[DFT (PBEsol)] Hf-Sc-Zn-Al compound HfSc3Zn2Al6 [R3m]: cell volume per atom = 17.1 Å3/atom
[PET-OMat-S (machine-learned potential)] Zr-Fe-Co-Zn compound Zr8FeCoZn2 [I4/mmm]: bulk modulus = 101 GPa
[HSE06 hybrid DFT] Nb2MoNi [Fm-3m] (remark: doubtful: the cells may be in different spin or electronic states, so their differences needn't come from the stated change): N(E) within ~0.2 eV of EF = 0.803 states/eV per atom, mean Fermi velocity ⟨vF⟩ = 3.915 10⁵ m/s, Voigt–Reuss–Hill shear modulus = 63.12 GPa, Hill-averaged Young's modulus = 172.5 GPa, C11 = 281.6 GPa, C12 = 182.2 GPa
[DFT-LDA] CsCl-type cobalt monosilicide [Pm-3m], -4.5% biaxial strain in the (001) plane, other dimensions held: N(E) within ~0.2 eV of EF = 0.821 states/eV per atom, mean Fermi velocity ⟨vF⟩ = 2.927 10⁵ m/s, spin polarisation of the electronic states near the Fermi level = -23.25 %, largest on-site spin moment = 0.224 μ_B